Computed values

Q: What does r²SCAN+rVV10//rev-vdW-DF2 give for the reaction 2 RuCl4(g) + 3 SiHCl3(g) + 7 H2(g) → Ru2Si3(s) + 17 HCl(g) (remark: this method missed its lab check, putting depositions too far uphill)?
A: The ΔE_rxn (electronic) is 0.22 eV, the Gibbs free energy of reaction at 200 °C and 1 bar partial pressure of each gas is -2.97 eV, the Gibbs free energy of reaction at 300 °C and 1 bar partial pressure of each gas is -3.64 eV and the Gibbs free energy of reaction at 400 °C and 1 bar partial pressure of each gas is -4.30 eV.